Simulation summary

formula & space group & system & theory & remark & result \\
\hline
monoclinic HfO2 & P21/c & W on Hf's site next to interstitial H, net spin 0 μB at charge +3 and 1 μB at charge +2 & DD-r2SCAN & the pair isn't bound at some charges; the host also self-traps holes; such values missed their lab check & E_em for hole capture at q = +2 (vertical, if radiative) 2.01 eV; vertical photoionisation energy for hole release from charge state +3 3.92 eV \\
amorphous In-Zn-O with In:Zn = 1:2 & - & H atom (of a hydroxyl; nearest O at 0.970 and 2.08 Å; its O has In at 2.17 Å (which has 6 O), In at 2.18 Å (6 O), Zn at 2.19 Å (4 O)) at an O vacancy holding two H (charge +2; as one H on metal and a hydroxyl; the missing O was bonded to 1 In and 3 Zn; nearest metals Zn at 1.7 Å, In at 1.9 Å, Zn at 2.2 Å, Zn at 2.7 Å and In at 3.3 Å) & HSE06 on r2SCAN geometries & such values missed their lab check, which had only other elements; a learned potential made the glass & ²H NMR quadrupolar coupling parameter C_Q 0.289 MHz; quadrupolar asymmetry 0.04 \\